formula & case & theory & remark & shift of the vacuum level by the adsorbate (relative to the adsorbate-free surface) [eV] \\
\hline
hydroxylated monoclinic HfO2(-111), with 2.3 terminal OH and 2.3 bridging OH per nm² & intact adsorbed HfCl4, coverage 0.76 per nm² & r²SCAN on r²SCAN+rVV10 geometries & partly dissociated, with a bond stretched by over 18%; at best metastable, as a reacted form is lower; a bond of the surface opens & 1.02 \\
(101) face of alpha-cristobalite SiO2 carrying 4.9 hydroxyls per square nanometre as single silanols & adsorbed product of the step OH* + MeSO3H → O3SMe* + H2O, θ = 0.61 nm⁻² & r²SCAN on r²SCAN+rVV10 geometries & the product may have lower forms & -0.13 \\
Si(100)-(2×1):Cl with Cl–Si–Si–Cl dimers & reacted Zr(NMe2)4 (split into C6H18ClN3Zr (with Cl from the slab, with no bond to the surface) and C2H6N (on Si)), θ = 0.85 nm⁻² & r²SCAN on r²SCAN+rVV10 geometries & other products may be lower & -0.90 \\
α-Al2O3 (0001) (hydroxylated, bridging OH: 15.3 nm⁻²) & adsorbed product of the step O-H* + O-ZrCl3* → (O)2ZrCl2* + HCl (earlier: ZrCl4 binds at O-H and loses Cl as HCl), θ = 0.73 nm⁻² & r²SCAN on r²SCAN+rVV10 geometries & the product may have lower forms & 1.40 \\
a-InGaZnO4 with OH coverage of 6.9 nm⁻² & intact adsorbed ZnMe2, θ = 0.86 nm⁻² & r²SCAN on r²SCAN+rVV10 geometries & one small patch, and a learned potential made the glass; the surface is metastable, as it has a lower form & 0.04 \\